Relaxed structures from a DFT study of the step SiH2* → SiH* + H* (bridging neighbouring atoms of two dimers in one row (Ge and Ge)) on otherwise clean Si(001)-2×1, with its top layer of Ge

They can include metastable forms, forms that only their symmetry keeps from distorting, and reference structures, such as a clean host or a free molecule. Many lattices were held, and may come from another functional. Learned potentials proposed many of the starting structures, and made any amorphous part.

A slab (16 Ge, 34 H and 97 Si atoms), relaxed in r2SCAN+rVV10 with the first 64 atoms held:
147
Lattice="15.3748 0 0 0 15.3748 0 0 0 22" pbc="T T F"
H 1.922 0.789 4.75
H 5.766 0.789 4.75
H 9.609 0.789 4.75
H 13.453 0.789 4.75
H 1.922 3.055 4.75
H 5.766 3.055 4.75
H 9.609 3.055 4.75
H 13.453 3.055 4.75
H 1.922 4.633 4.75
H 5.766 4.633 4.75
H 9.609 4.633 4.75
H 13.453 4.633 4.75
H 1.922 6.899 4.75
H 5.766 6.899 4.75
H 9.609 6.899 4.75
H 13.453 6.899 4.75
H 1.922 8.476 4.75
H 5.766 8.476 4.75
H 9.609 8.476 4.75
H 13.453 8.476 4.75
H 1.922 10.742 4.75
H 5.766 10.742 4.75
H 9.609 10.742 4.75
H 13.453 10.742 4.75
H 1.922 12.32 4.75
H 5.766 12.32 4.75
H 9.609 12.32 4.75
H 13.453 12.32 4.75
H 1.922 14.586 4.75
H 5.766 14.586 4.75
H 9.609 14.586 4.75
H 13.453 14.586 4.75
Si 1.922 1.922 5.718
Si 5.766 1.922 5.718
Si 9.609 1.922 5.718
Si 13.453 1.922 5.718
Si 1.922 5.766 5.718
Si 5.766 5.766 5.718
Si 9.609 5.766 5.718
Si 13.453 5.766 5.718
Si 1.922 9.609 5.718
Si 5.766 9.609 5.718
Si 9.609 9.609 5.718
Si 13.453 9.609 5.718
Si 1.922 13.453 5.718
Si 5.766 13.453 5.718
Si 9.609 13.453 5.718
Si 13.453 13.453 5.718
Si 0 1.922 7.077
Si 3.844 1.922 7.077
Si 7.687 1.922 7.077
Si 11.531 1.922 7.077
Si 0 5.766 7.077
Si 3.844 5.766 7.077
Si 7.687 5.766 7.077
Si 11.531 5.766 7.077
Si 0 9.609 7.077
Si 3.844 9.609 7.077
Si 7.687 9.609 7.077
Si 11.531 9.609 7.077
Si 0 13.453 7.077
Si 3.844 13.453 7.077
Si 7.687 13.453 7.077
Si 11.531 13.453 7.077
Si 15.322 0 8.433
Si 3.891 3.845 8.439
Si 7.668 3.844 8.437
Si 15.348 3.844 8.438
Si 3.856 7.68 8.425
Si 7.65 7.685 8.43
Si 11.568 7.673 8.416
Si 15.334 7.684 8.431
Si 3.889 11.539 8.423
Si 7.675 11.536 8.425
Si 11.595 11.545 8.417
Si 15.368 11.533 8.431
Si 3.864 15.372 8.443
Si 7.638 15.372 8.442
Si 11.525 15.369 8.447
Si 11.556 3.85 8.452
Si 1.898 0.001 9.711
Si 1.936 3.844 9.711
Si 1.906 7.687 9.712
Si 9.62 7.656 9.681
Si 1.949 11.533 9.712
Si 9.648 11.57 9.678
Si 9.601 3.86 9.751
Si 5.742 7.672 9.845
Si 5.779 11.554 9.845
Si 9.57 15.354 9.753
Si 13.422 0.003 9.865
Si 5.79 3.844 9.877
Si 13.46 3.846 9.879
Si 13.442 7.673 9.861
Si 13.482 11.534 9.857
Si 5.751 15.366 9.89
Si 9.713 9.615 10.902
Si 1.915 1.923 11.047
Si 1.91 5.765 11.046
Si 1.95 9.611 11.046
Si 1.916 13.455 11.046
Si 9.594 1.92 11.064
Si 9.588 5.794 11.1
Si 9.537 13.422 11.105
Si 5.751 9.612 11.183
Si 13.5 9.606 11.232
Si 5.764 1.923 11.276
Si 13.441 1.918 11.271
Si 5.755 5.772 11.277
Si 13.428 5.765 11.283
Si 5.78 13.442 11.3
Si 13.46 13.453 11.254
Si 7.843 9.62 12.215
Si 11.493 9.601 12.45
Si 0.067 1.793 12.539
Si 3.762 2.053 12.54
Si 3.756 5.637 12.537
Si 0.063 5.898 12.539
Si 0.1 9.478 12.529
Si 3.803 9.741 12.537
Si 3.764 13.325 12.535
Si 11.452 13.402 12.516
Si 0.072 13.582 12.543
Si 7.754 1.79 12.565
Si 11.444 2.042 12.552
Si 11.42 5.668 12.563
Si 7.72 5.869 12.618
Si 7.745 13.481 12.656
Ge 2.906 -0.001 13.355
Ge 10.539 0.021 13.39
Ge 0.923 3.847 13.353
Ge 8.654 3.821 13.416
Ge 2.924 7.697 13.351
Ge 0.94 11.532 13.352
Ge 10.867 7.691 13.706
Ge 8.37 7.897 13.79
Ge 8.283 11.374 13.776
Ge 10.799 11.47 13.755
Ge 3.328 11.533 14.149
Ge 0.52 0.002 14.154
Ge 3.309 3.845 14.154
Ge 11.04 3.845 14.154
Ge 0.535 7.691 14.151
Ge 8.169 15.361 14.187
H 6.04 9.578 15.221
Si 7.529 9.619 15.305
H 7.921 9.618 16.743

A slab (16 Ge, 34 H and 97 Si atoms), relaxed in rev-vdW-DF2 with the first 64 atoms held:
147
Lattice="15.3748 0 0 0 15.3748 0 0 0 22" pbc="T T F"
H 1.922 0.789 4.75
H 5.766 0.789 4.75
H 9.609 0.789 4.75
H 13.453 0.789 4.75
H 1.922 3.055 4.75
H 5.766 3.055 4.75
H 9.609 3.055 4.75
H 13.453 3.055 4.75
H 1.922 4.633 4.75
H 5.766 4.633 4.75
H 9.609 4.633 4.75
H 13.453 4.633 4.75
H 1.922 6.899 4.75
H 5.766 6.899 4.75
H 9.609 6.899 4.75
H 13.453 6.899 4.75
H 1.922 8.476 4.75
H 5.766 8.476 4.75
H 9.609 8.476 4.75
H 13.453 8.476 4.75
H 1.922 10.742 4.75
H 5.766 10.742 4.75
H 9.609 10.742 4.75
H 13.453 10.742 4.75
H 1.922 12.32 4.75
H 5.766 12.32 4.75
H 9.609 12.32 4.75
H 13.453 12.32 4.75
H 1.922 14.586 4.75
H 5.766 14.586 4.75
H 9.609 14.586 4.75
H 13.453 14.586 4.75
Si 1.922 1.922 5.718
Si 5.766 1.922 5.718
Si 9.609 1.922 5.718
Si 13.453 1.922 5.718
Si 1.922 5.766 5.718
Si 5.766 5.766 5.718
Si 9.609 5.766 5.718
Si 13.453 5.766 5.718
Si 1.922 9.609 5.718
Si 5.766 9.609 5.718
Si 9.609 9.609 5.718
Si 13.453 9.609 5.718
Si 1.922 13.453 5.718
Si 5.766 13.453 5.718
Si 9.609 13.453 5.718
Si 13.453 13.453 5.718
Si 0 1.922 7.077
Si 3.844 1.922 7.077
Si 7.687 1.922 7.077
Si 11.531 1.922 7.077
Si 0 5.766 7.077
Si 3.844 5.766 7.077
Si 7.687 5.766 7.077
Si 11.531 5.766 7.077
Si 0 9.609 7.077
Si 3.844 9.609 7.077
Si 7.687 9.609 7.077
Si 11.531 9.609 7.077
Si 0 13.453 7.077
Si 3.844 13.453 7.077
Si 7.687 13.453 7.077
Si 11.531 13.453 7.077
Si 15.317 -0.001 8.449
Si 3.886 3.845 8.448
Si 7.669 3.849 8.449
Si 15.352 3.843 8.443
Si 3.855 7.682 8.436
Si 7.646 7.685 8.439
Si 11.571 7.672 8.422
Si 15.334 7.685 8.445
Si 3.888 11.539 8.436
Si 7.678 11.534 8.44
Si 11.602 11.544 8.429
Si 15.371 11.533 8.44
Si 11.56 3.85 8.46
Si 3.862 15.371 8.454
Si 7.64 15.373 8.458
Si 11.522 15.37 8.459
Si 1.897 -0.001 9.738
Si 1.932 3.842 9.738
Si 1.908 7.69 9.741
Si 9.621 7.665 9.693
Si 1.947 11.534 9.739
Si 9.656 11.585 9.702
Si 9.607 3.856 9.773
Si 9.571 15.346 9.787
Si 5.786 3.839 9.89
Si 13.466 3.837 9.887
Si 5.74 7.681 9.865
Si 13.437 7.682 9.878
Si 13.491 11.542 9.874
Si 5.779 11.558 9.863
Si 5.748 15.357 9.907
Si 13.414 15.368 9.889
Si 9.711 9.617 10.931
Si 1.912 1.921 11.086
Si 9.597 1.923 11.102
Si 1.905 5.765 11.081
Si 9.565 5.805 11.13
Si 1.943 9.612 11.089
Si 1.909 13.454 11.09
Si 5.745 9.621 11.215
Si 9.549 13.426 11.164
Si 5.755 1.917 11.293
Si 13.437 1.916 11.292
Si 5.73 5.77 11.287
Si 13.445 5.761 11.286
Si 13.481 9.613 11.258
Si 5.787 13.437 11.333
Si 13.424 13.448 11.297
Si 7.84 9.642 12.26
Si 11.488 9.817 12.516
Si 7.737 1.747 12.596
Si 0.054 1.777 12.582
Si 11.447 2.028 12.595
Si 3.765 2.059 12.583
Si 3.75 5.626 12.582
Si 11.452 5.608 12.596
Si 7.685 5.841 12.642
Si 0.057 5.905 12.584
Si 0.08 9.476 12.569
Si 3.804 9.761 12.586
Si 3.77 13.31 12.579
Si 11.442 13.272 12.611
Si 0.047 13.591 12.579
Si 7.746 13.452 12.71
Ge 0.922 3.839 13.408
Ge 2.915 7.702 13.403
Ge 10.736 7.74 13.363
Ge 0.932 11.538 13.409
Ge 10.57 15.333 13.423
Ge 2.9 15.369 13.409
Ge 8.62 3.786 13.466
Ge 8.278 7.881 13.847
Ge 8.432 11.365 13.831
Ge 3.334 3.842 14.249
Ge 0.499 7.697 14.239
Ge 0.487 15.37 14.244
Ge 11.04 3.821 14.263
Ge 3.347 11.537 14.25
Ge 11.003 11.481 14.263
Ge 8.17 15.338 14.261
H 6.009 9.574 15.268
Si 7.509 9.676 15.365
H 7.884 9.579 16.818

A slab (16 Ge, 34 H and 97 Si atoms), relaxed in PBEsol with the first 64 atoms held:
147
Lattice="15.3748 0 0 0 15.3748 0 0 0 22" pbc="T T F"
H 1.922 0.789 4.75
H 5.766 0.789 4.75
H 9.609 0.789 4.75
H 13.453 0.789 4.75
H 1.922 3.055 4.75
H 5.766 3.055 4.75
H 9.609 3.055 4.75
H 13.453 3.055 4.75
H 1.922 4.633 4.75
H 5.766 4.633 4.75
H 9.609 4.633 4.75
H 13.453 4.633 4.75
H 1.922 6.899 4.75
H 5.766 6.899 4.75
H 9.609 6.899 4.75
H 13.453 6.899 4.75
H 1.922 8.476 4.75
H 5.766 8.476 4.75
H 9.609 8.476 4.75
H 13.453 8.476 4.75
H 1.922 10.742 4.75
H 5.766 10.742 4.75
H 9.609 10.742 4.75
H 13.453 10.742 4.75
H 1.922 12.32 4.75
H 5.766 12.32 4.75
H 9.609 12.32 4.75
H 13.453 12.32 4.75
H 1.922 14.586 4.75
H 5.766 14.586 4.75
H 9.609 14.586 4.75
H 13.453 14.586 4.75
Si 1.922 1.922 5.718
Si 5.766 1.922 5.718
Si 9.609 1.922 5.718
Si 13.453 1.922 5.718
Si 1.922 5.766 5.718
Si 5.766 5.766 5.718
Si 9.609 5.766 5.718
Si 13.453 5.766 5.718
Si 1.922 9.609 5.718
Si 5.766 9.609 5.718
Si 9.609 9.609 5.718
Si 13.453 9.609 5.718
Si 1.922 13.453 5.718
Si 5.766 13.453 5.718
Si 9.609 13.453 5.718
Si 13.453 13.453 5.718
Si 0 1.922 7.077
Si 3.844 1.922 7.077
Si 7.687 1.922 7.077
Si 11.531 1.922 7.077
Si 0 5.766 7.077
Si 3.844 5.766 7.077
Si 7.687 5.766 7.077
Si 11.531 5.766 7.077
Si 0 9.609 7.077
Si 3.844 9.609 7.077
Si 7.687 9.609 7.077
Si 11.531 9.609 7.077
Si 0 13.453 7.077
Si 3.844 13.453 7.077
Si 7.687 13.453 7.077
Si 11.531 13.453 7.077
Si 3.893 3.844 8.436
Si 7.669 3.85 8.438
Si 15.352 3.843 8.432
Si 11.566 3.85 8.449
Si 3.855 7.682 8.423
Si 7.639 7.684 8.427
Si 11.574 7.672 8.41
Si 15.328 7.685 8.433
Si 3.894 11.539 8.423
Si 7.679 11.534 8.428
Si 11.61 11.544 8.417
Si 15.372 11.533 8.428
Si 3.862 15.37 8.443
Si 7.634 15.373 8.446
Si 15.31 15.373 8.438
Si 11.52 15.37 8.45
Si 1.936 3.841 9.709
Si 9.611 3.865 9.749
Si 1.904 7.69 9.712
Si 9.618 7.667 9.661
Si 1.952 11.534 9.711
Si 9.66 11.595 9.674
Si 1.893 15.373 9.71
Si 5.736 7.678 9.848
Si 5.783 11.56 9.845
Si 9.565 15.353 9.762
Si 5.79 3.838 9.874
Si 13.469 3.836 9.873
Si 13.435 7.68 9.864
Si 13.495 11.541 9.859
Si 5.746 15.356 9.892
Si 13.411 15.366 9.874
Si 9.712 9.621 10.884
Si 1.912 1.921 11.048
Si 1.906 5.764 11.043
Si 9.595 1.931 11.067
Si 9.567 5.816 11.098
Si 1.942 9.612 11.051
Si 9.552 13.433 11.132
Si 1.912 13.453 11.053
Si 5.739 9.621 11.184
Si 13.481 9.611 11.233
Si 5.756 1.916 11.269
Si 13.437 1.914 11.268
Si 5.731 5.768 11.262
Si 13.445 5.759 11.265
Si 5.792 13.436 11.311
Si 13.426 13.446 11.274
Si 7.839 9.639 12.205
Si 0.061 1.766 12.539
Si 11.441 2.03 12.55
Si 3.759 2.063 12.54
Si 3.745 5.613 12.538
Si 0.065 5.908 12.541
Si 0.085 9.467 12.526
Si 3.796 9.764 12.543
Si 11.478 9.813 12.464
Si 3.768 13.299 12.536
Si 0.057 13.594 12.537
Si 7.741 1.737 12.557
Si 11.449 5.596 12.56
Si 7.693 5.847 12.596
Si 11.439 13.261 12.572
Si 7.757 13.45 12.671
Ge 0.931 3.834 13.316
Ge 2.908 7.698 13.308
Ge 10.724 7.732 13.271
Ge 0.944 11.533 13.319
Ge 10.563 15.327 13.328
Ge 2.895 15.364 13.316
Ge 8.629 3.783 13.372
Ge 8.297 7.879 13.773
Ge 8.447 11.362 13.757
Ge 3.298 3.838 14.176
Ge 11.001 3.814 14.19
Ge 0.539 7.694 14.164
Ge 3.314 11.532 14.178
Ge 10.976 11.47 14.187
Ge 8.21 15.336 14.183
Ge 0.527 15.367 14.17
H 6.035 9.578 15.123
Si 7.536 9.669 15.265
H 7.867 9.57 16.732

A slab (16 Ge, 34 H and 97 Si atoms), relaxed in r2SCAN+rVV10 with the first 64 atoms held:
147
Lattice="15.3748 0 0 0 15.3748 0 0 0 20" pbc="T T F"
H 1.922 0.789 4.75
H 5.766 0.789 4.75
H 9.609 0.789 4.75
H 13.453 0.789 4.75
H 1.922 3.055 4.75
H 5.766 3.055 4.75
H 9.609 3.055 4.75
H 13.453 3.055 4.75
H 1.922 4.633 4.75
H 5.766 4.633 4.75
H 9.609 4.633 4.75
H 13.453 4.633 4.75
H 1.922 6.899 4.75
H 5.766 6.899 4.75
H 9.609 6.899 4.75
H 13.453 6.899 4.75
H 1.922 8.476 4.75
H 5.766 8.476 4.75
H 9.609 8.476 4.75
H 13.453 8.476 4.75
H 1.922 10.742 4.75
H 5.766 10.742 4.75
H 9.609 10.742 4.75
H 13.453 10.742 4.75
H 1.922 12.32 4.75
H 5.766 12.32 4.75
H 9.609 12.32 4.75
H 13.453 12.32 4.75
H 1.922 14.586 4.75
H 5.766 14.586 4.75
H 9.609 14.586 4.75
H 13.453 14.586 4.75
Si 1.922 1.922 5.718
Si 5.766 1.922 5.718
Si 9.609 1.922 5.718
Si 13.453 1.922 5.718
Si 1.922 5.766 5.718
Si 5.766 5.766 5.718
Si 9.609 5.766 5.718
Si 13.453 5.766 5.718
Si 1.922 9.609 5.718
Si 5.766 9.609 5.718
Si 9.609 9.609 5.718
Si 13.453 9.609 5.718
Si 1.922 13.453 5.718
Si 5.766 13.453 5.718
Si 9.609 13.453 5.718
Si 13.453 13.453 5.718
Si 0 1.922 7.077
Si 3.844 1.922 7.077
Si 7.687 1.922 7.077
Si 11.531 1.922 7.077
Si 0 5.766 7.077
Si 3.844 5.766 7.077
Si 7.687 5.766 7.077
Si 11.531 5.766 7.077
Si 0 9.609 7.077
Si 3.844 9.609 7.077
Si 7.687 9.609 7.077
Si 11.531 9.609 7.077
Si 0 13.453 7.077
Si 3.844 13.453 7.077
Si 7.687 13.453 7.077
Si 11.531 13.453 7.077
Si 15.323 0.001 8.433
Si 3.891 3.844 8.435
Si 7.671 3.843 8.432
Si 11.569 3.847 8.441
Si 15.355 3.844 8.434
Si 3.848 7.682 8.423
Si 7.654 7.688 8.431
Si 11.558 7.683 8.424
Si 15.326 7.686 8.432
Si 3.884 11.537 8.422
Si 7.678 11.533 8.428
Si 11.586 11.535 8.43
Si 15.362 11.532 8.43
Si 3.863 15.372 8.442
Si 7.643 15.373 8.441
Si 11.536 15.372 8.441
Si 1.898 0 9.713
Si 1.94 3.843 9.711
Si 9.613 3.85 9.728
Si 1.899 7.687 9.713
Si 9.61 7.69 9.707
Si 1.944 11.535 9.709
Si 9.634 11.551 9.707
Si 9.582 15.36 9.741
Si 5.74 7.675 9.833
Si 5.778 11.552 9.838
Si 13.427 0.001 9.866
Si 5.791 3.836 9.868
Si 13.47 3.844 9.871
Si 13.436 7.684 9.867
Si 13.482 11.534 9.863
Si 5.752 15.364 9.883
Si 1.919 1.923 11.048
Si 1.913 5.764 11.046
Si 1.936 9.613 11.043
Si 9.747 9.625 11.002
Si 1.918 13.452 11.05
Si 9.61 1.923 11.059
Si 9.625 5.781 11.055
Si 9.585 13.439 11.089
Si 5.721 9.61 11.178
Si 5.766 1.918 11.272
Si 13.445 1.921 11.265
Si 5.738 5.771 11.253
Si 13.436 5.761 11.268
Si 13.47 9.612 11.251
Si 5.777 13.437 11.289
Si 13.443 13.455 11.258
Si 7.795 9.593 12.273
Si 0.068 1.795 12.537
Si 3.766 2.047 12.54
Si 3.757 5.634 12.54
Si 11.432 5.676 12.544
Si 7.735 5.801 12.529
Si 0.064 5.892 12.535
Si 0.087 9.486 12.524
Si 3.784 9.74 12.537
Si 11.498 9.733 12.539
Si 3.768 13.322 12.538
Si 11.458 13.309 12.545
Si 0.065 13.579 12.535
Si 7.76 1.769 12.551
Si 11.453 2.037 12.552
Si 7.765 13.512 12.6
Ge 0.927 3.845 13.359
Ge 8.68 3.786 13.396
Ge 2.913 7.692 13.351
Ge 0.936 11.534 13.357
Ge 2.904 15.37 13.358
Ge 10.589 15.354 13.36
Ge 8.505 7.733 13.732
Ge 10.997 7.715 13.704
Ge 8.601 11.495 13.66
Ge 0.514 -0.001 14.147
Ge 0.523 7.692 14.14
Ge 3.319 3.841 14.157
Ge 11.061 3.855 14.153
Ge 3.331 11.531 14.155
Ge 11.097 11.509 14.17
Ge 8.207 15.353 14.167
H 6.014 9.57 14.594
Si 7.511 9.644 14.758
H 11.426 7.716 15.184

A slab (16 Ge, 34 H and 97 Si atoms), relaxed in rev-vdW-DF2 with the first 64 atoms held:
147
Lattice="15.3748 0 0 0 15.3748 0 0 0 20" pbc="T T F"
H 1.922 0.789 4.75
H 5.766 0.789 4.75
H 9.609 0.789 4.75
H 13.453 0.789 4.75
H 1.922 3.055 4.75
H 5.766 3.055 4.75
H 9.609 3.055 4.75
H 13.453 3.055 4.75
H 1.922 4.633 4.75
H 5.766 4.633 4.75
H 9.609 4.633 4.75
H 13.453 4.633 4.75
H 1.922 6.899 4.75
H 5.766 6.899 4.75
H 9.609 6.899 4.75
H 13.453 6.899 4.75
H 1.922 8.476 4.75
H 5.766 8.476 4.75
H 9.609 8.476 4.75
H 13.453 8.476 4.75
H 1.922 10.742 4.75
H 5.766 10.742 4.75
H 9.609 10.742 4.75
H 13.453 10.742 4.75
H 1.922 12.32 4.75
H 5.766 12.32 4.75
H 9.609 12.32 4.75
H 13.453 12.32 4.75
H 1.922 14.586 4.75
H 5.766 14.586 4.75
H 9.609 14.586 4.75
H 13.453 14.586 4.75
Si 1.922 1.922 5.718
Si 5.766 1.922 5.718
Si 9.609 1.922 5.718
Si 13.453 1.922 5.718
Si 1.922 5.766 5.718
Si 5.766 5.766 5.718
Si 9.609 5.766 5.718
Si 13.453 5.766 5.718
Si 1.922 9.609 5.718
Si 5.766 9.609 5.718
Si 9.609 9.609 5.718
Si 13.453 9.609 5.718
Si 1.922 13.453 5.718
Si 5.766 13.453 5.718
Si 9.609 13.453 5.718
Si 13.453 13.453 5.718
Si 0 1.922 7.077
Si 3.844 1.922 7.077
Si 7.687 1.922 7.077
Si 11.531 1.922 7.077
Si 0 5.766 7.077
Si 3.844 5.766 7.077
Si 7.687 5.766 7.077
Si 11.531 5.766 7.077
Si 0 9.609 7.077
Si 3.844 9.609 7.077
Si 7.687 9.609 7.077
Si 11.531 9.609 7.077
Si 0 13.453 7.077
Si 3.844 13.453 7.077
Si 7.687 13.453 7.077
Si 11.531 13.453 7.077
Si 15.327 0.001 8.446
Si 3.886 3.844 8.448
Si 7.671 3.843 8.441
Si 15.353 3.844 8.443
Si 3.849 7.682 8.434
Si 7.657 7.688 8.446
Si 11.557 7.682 8.436
Si 15.329 7.686 8.446
Si 3.882 11.537 8.437
Si 7.678 11.533 8.437
Si 11.583 11.535 8.443
Si 15.362 11.532 8.44
Si 11.536 15.373 8.45
Si 7.646 -0.001 8.454
Si 11.567 3.847 8.453
Si 3.864 15.372 8.451
Si 1.903 0 9.739
Si 1.933 3.843 9.738
Si 1.904 7.688 9.74
Si 9.612 7.688 9.738
Si 1.939 11.534 9.737
Si 9.631 11.55 9.731
Si 9.61 3.852 9.752
Si 9.587 15.361 9.768
Si 13.426 0.001 9.88
Si 5.791 3.836 9.883
Si 13.47 3.845 9.886
Si 5.741 7.676 9.853
Si 13.434 7.684 9.884
Si 13.483 11.534 9.879
Si 5.78 11.55 9.857
Si 5.752 15.365 9.899
Si 9.754 9.627 11.043
Si 1.92 1.923 11.086
Si 9.613 1.926 11.096
Si 1.911 5.764 11.086
Si 9.622 5.777 11.098
Si 1.941 9.613 11.084
Si 9.582 13.438 11.125
Si 1.917 13.453 11.088
Si 5.723 9.61 11.208
Si 5.767 1.92 11.296
Si 13.447 1.921 11.285
Si 5.735 5.77 11.276
Si 13.434 5.761 11.292
Si 13.472 9.612 11.275
Si 5.774 13.438 11.31
Si 13.442 13.456 11.278
Si 7.795 9.583 12.321
Si 0.062 1.781 12.578
Si 7.757 1.759 12.593
Si 3.773 2.061 12.582
Si 11.464 2.052 12.595
Si 3.762 5.621 12.584
Si 11.439 5.661 12.59
Si 7.726 5.793 12.577
Si 0.055 5.907 12.579
Si 0.082 9.472 12.567
Si 11.51 9.749 12.588
Si 3.794 9.753 12.587
Si 3.773 13.309 12.58
Si 11.464 13.297 12.583
Si 7.754 13.529 12.639
Si 0.055 13.594 12.577
Ge 0.924 3.845 13.406
Ge 2.914 7.692 13.404
Ge 0.931 11.536 13.404
Ge 2.906 15.372 13.406
Ge 10.593 15.357 13.407
Ge 8.686 3.779 13.472
Ge 8.603 11.503 13.701
Ge 8.504 7.723 13.809
Ge 11.019 7.715 13.754
Ge 0.492 -0.001 14.241
Ge 0.501 7.694 14.239
Ge 3.348 11.534 14.249
Ge 3.339 3.84 14.25
Ge 11.102 3.855 14.255
Ge 11.119 11.512 14.262
Ge 8.186 15.352 14.256
H 5.981 9.563 14.609
Si 7.485 9.65 14.836
H 11.457 7.713 15.248

A slab (16 Ge, 34 H and 97 Si atoms), relaxed in PBEsol with the first 64 atoms held:
147
Lattice="15.3748 0 0 0 15.3748 0 0 0 20" pbc="T T F"
H 1.922 0.789 4.75
H 5.766 0.789 4.75
H 9.609 0.789 4.75
H 13.453 0.789 4.75
H 1.922 3.055 4.75
H 5.766 3.055 4.75
H 9.609 3.055 4.75
H 13.453 3.055 4.75
H 1.922 4.633 4.75
H 5.766 4.633 4.75
H 9.609 4.633 4.75
H 13.453 4.633 4.75
H 1.922 6.899 4.75
H 5.766 6.899 4.75
H 9.609 6.899 4.75
H 13.453 6.899 4.75
H 1.922 8.476 4.75
H 5.766 8.476 4.75
H 9.609 8.476 4.75
H 13.453 8.476 4.75
H 1.922 10.742 4.75
H 5.766 10.742 4.75
H 9.609 10.742 4.75
H 13.453 10.742 4.75
H 1.922 12.32 4.75
H 5.766 12.32 4.75
H 9.609 12.32 4.75
H 13.453 12.32 4.75
H 1.922 14.586 4.75
H 5.766 14.586 4.75
H 9.609 14.586 4.75
H 13.453 14.586 4.75
Si 1.922 1.922 5.718
Si 5.766 1.922 5.718
Si 9.609 1.922 5.718
Si 13.453 1.922 5.718
Si 1.922 5.766 5.718
Si 5.766 5.766 5.718
Si 9.609 5.766 5.718
Si 13.453 5.766 5.718
Si 1.922 9.609 5.718
Si 5.766 9.609 5.718
Si 9.609 9.609 5.718
Si 13.453 9.609 5.718
Si 1.922 13.453 5.718
Si 5.766 13.453 5.718
Si 9.609 13.453 5.718
Si 13.453 13.453 5.718
Si 0 1.922 7.077
Si 3.844 1.922 7.077
Si 7.687 1.922 7.077
Si 11.531 1.922 7.077
Si 0 5.766 7.077
Si 3.844 5.766 7.077
Si 7.687 5.766 7.077
Si 11.531 5.766 7.077
Si 0 9.609 7.077
Si 3.844 9.609 7.077
Si 7.687 9.609 7.077
Si 11.531 9.609 7.077
Si 0 13.453 7.077
Si 3.844 13.453 7.077
Si 7.687 13.453 7.077
Si 11.531 13.453 7.077
Si 7.64 -0.001 8.442
Si 15.319 0 8.434
Si 3.895 3.844 8.435
Si 7.672 3.844 8.43
Si 11.572 3.847 8.443
Si 15.352 3.844 8.432
Si 3.847 7.681 8.421
Si 7.652 7.688 8.433
Si 11.558 7.683 8.424
Si 15.321 7.686 8.434
Si 3.887 11.538 8.421
Si 7.679 11.533 8.426
Si 11.591 11.535 8.431
Si 15.362 11.532 8.43
Si 3.864 15.372 8.44
Si 11.536 15.373 8.439
Si 1.899 -0.001 9.71
Si 1.939 3.842 9.707
Si 9.613 3.854 9.729
Si 1.899 7.688 9.713
Si 9.61 7.689 9.71
Si 1.945 11.533 9.709
Si 9.636 11.551 9.705
Si 9.583 15.362 9.741
Si 5.736 7.672 9.832
Si 5.781 11.554 9.835
Si 13.423 0 9.867
Si 5.795 3.835 9.867
Si 13.472 3.846 9.873
Si 13.431 7.684 9.871
Si 13.486 11.533 9.866
Si 5.749 15.364 9.884
Si 1.919 1.922 11.046
Si 1.912 5.763 11.046
Si 1.945 9.612 11.049
Si 9.759 9.626 11.004
Si 9.612 1.926 11.06
Si 9.622 5.782 11.064
Si 9.587 13.439 11.09
Si 1.919 13.452 11.05
Si 5.712 9.612 11.169
Si 5.768 1.919 11.27
Si 13.446 1.921 11.262
Si 5.734 5.769 11.25
Si 13.432 5.763 11.271
Si 13.472 9.611 11.254
Si 5.777 13.437 11.285
Si 13.444 13.455 11.257
Si 7.789 9.586 12.256
Si 0.068 1.773 12.535
Si 3.767 2.066 12.537
Si 3.755 5.609 12.539
Si 7.73 5.798 12.532
Si 0.062 5.914 12.534
Si 0.09 9.465 12.525
Si 11.502 9.749 12.549
Si 3.794 9.758 12.549
Si 3.77 13.3 12.537
Si 11.461 13.29 12.545
Si 0.065 13.599 12.535
Si 7.762 1.747 12.55
Si 11.457 2.059 12.553
Si 11.43 5.662 12.553
Si 7.765 13.531 12.595
Ge 0.934 3.844 13.314
Ge 2.908 7.688 13.311
Ge 0.947 11.534 13.316
Ge 2.899 15.369 13.313
Ge 10.586 15.356 13.316
Ge 8.697 3.775 13.374
Ge 8.614 11.5 13.615
Ge 8.508 7.734 13.726
Ge 10.998 7.717 13.697
Ge 0.532 -0.001 14.168
Ge 3.302 3.836 14.177
Ge 11.06 3.855 14.182
Ge 0.542 7.692 14.164
Ge 3.321 11.534 14.179
Ge 11.085 11.509 14.194
Ge 8.225 15.35 14.181
H 6 9.59 14.49
Si 7.508 9.658 14.744
H 11.406 7.719 15.193
